DFT results

Sr2YNi2AlO7 (space group Ima2) by r2SCAN+U => Vzz at the Ni nucleus 11.8 ×10²¹ V/m², Ni-site field-gradient asymmetry parameter 0.08, absolute value of eQV_zz/h at the nickel nucleus 46.3 MHz, highest nuclear quadrupole resonance frequency of nickel 23.2 MHz, Vzz at the Al nucleus -2.77 ×10²¹ V/m², Al-site field-gradient asymmetry parameter 0.30
Ti3Cu2In2 (space group Cmmm) by r2SCAN meta-GGA => Vzz at the Cu nucleus 4.82 ×10²¹ V/m², Cu-site field-gradient asymmetry parameter 0.79, absolute value of eQV_zz/h at the copper nucleus 25.7 MHz, highest nuclear quadrupole resonance frequency of copper 14.1 MHz, Vzz at the In nucleus -10.7 ×10²¹ V/m², In-site field-gradient asymmetry parameter 0.82
SrCaZnP2 (space group Cmc2_1) by r2SCAN meta-GGA => Vzz at the Sr nucleus 3.71 ×10²¹ V/m², Sr-site field-gradient asymmetry parameter 0.84, absolute value of eQV_zz/h at the strontium nucleus 27.4 MHz, highest nuclear quadrupole resonance frequency of strontium 4.29 MHz, Vzz at the Ca nucleus 2.90 ×10²¹ V/m², Ca-site field-gradient asymmetry parameter 0.00
Cs3Mo2O7Br (space group P6_3/mmc) by r2SCAN meta-GGA => Vzz at the Mo nucleus -0.36 ×10²¹ V/m², Mo-site field-gradient asymmetry parameter 0.00, absolute value of eQV_zz/h at the molybdenum nucleus 0.192 MHz, highest nuclear quadrupole resonance frequency of molybdenum 0.058 MHz, Vzz at the Br nucleus -1.35 ×10²¹ V/m², Br-site field-gradient asymmetry parameter 0.00
ordered Rb0.25K0.25Na0.5Br (space group P2/m) by r2SCAN+rVV10 => Vzz at the Rb nucleus -2.57 ×10²¹ V/m², Rb-site field-gradient asymmetry parameter 0.29, absolute value of eQV_zz/h at the rubidium nucleus 8.30 MHz, highest nuclear quadrupole resonance frequency of rubidium 4.21 MHz, Vzz at the K nucleus -1.03 ×10²¹ V/m², K-site field-gradient asymmetry parameter 0.23
ScPt4In3 (space group I4/mmm) by r2SCAN meta-GGA => Vzz at the Sc nucleus 0.09 ×10²¹ V/m², Sc-site field-gradient asymmetry parameter 0.00, absolute value of eQV_zz/h at the scandium nucleus 0.473 MHz, highest nuclear quadrupole resonance frequency of scandium 0.101 MHz
Sc8As3PSe3 (space group R-3m) by r2SCAN meta-GGA => Vzz at the As nucleus 1.44 ×10²¹ V/m², As-site field-gradient asymmetry parameter 0.58, absolute value of eQV_zz/h at the arsenic nucleus 10.8 MHz, highest nuclear quadrupole resonance frequency of arsenic 5.71 MHz, Vzz at the P nucleus -0.15 ×10²¹ V/m², P-site field-gradient asymmetry parameter 0.00
BiHgO2Br (space group P2_1/m) by r2SCAN+rVV10 => Vzz at the Bi nucleus -41.3 ×10²¹ V/m², Bi-site field-gradient asymmetry parameter 0.46, absolute value of eQV_zz/h at the bismuth nucleus 422 MHz, highest nuclear quadrupole resonance frequency of bismuth 69.1 MHz, Vzz at the Br nucleus 26.1 ×10²¹ V/m², Br-site field-gradient asymmetry parameter 0.12